* InGa3Sb4 (Cm): HSE06 computed E_g (direct) 0.374 eV, hole effective mass (harmonic mean over directions) 0.064 mₑ [experiment: Ga0.75In0.25Sb (alloy, F-43m): band gap 0.5 eV (polycrystal, 300 K, electrical and optical)]
* BaSc2ZnSe5 (I4/mcm): PBEsol elastic tensor component C44 26.21 GPa, isotropic Poisson ratio (VRH) 0.314, polycrystalline longitudinal elastic wave velocity v_l 4.212 km/s, polycrystalline shear wave velocity 2.193 km/s, Debye temperature from elastic constants 258.9 K
* Ga2ScAsS3 (Cm): GW (G₀W₀@r2SCAN) computed VBM–CBM gap 2.2 eV
* Sc3InO (Pm-3m): r2SCAN room-temperature resistivity 33 μΩ-cm
* BeMg3SeTe3 (P3m1): HSE06 enthalpy of formation -0.9 eV atom⁻¹
* ReIr5 (Cmmm), biaxially strained by +3% in the (001) plane: PBEsol volume 15 Å3/atom
* NiCuIn4 (P4/mmm): r2SCAN density of electronic states g(E) within roughly 0.2 eV on either side of the Fermi level 0.338 states/eV per atom
* Na2SnGeCl6 (R3): PBEsol D_calc 2.703 g/cm^3, mean nearest-neighbor separation 2.579 Å, lattice parameter a 7.154 Å, mean Cl-site bond distance (CN = 4) 2.812 Å
* TlYTe2 (R3m): LDA enthalpy of formation -1.1 eV atom⁻¹
* Au4Si (I-42m): r2SCAN (remark: without LO-TO splitting) maximum zone-center phonon frequency (no LO-TO splitting) 314 1/cm
* HfZrSe3Te (P3m1): r2SCAN+D3(BJ) (remark: without LO-TO splitting) maximum zone-center phonon frequency (no LO-TO splitting) 256 1/cm
* CaSiAs2 (I-42d): PBEsol effective mass of electrons 0.45 mₑ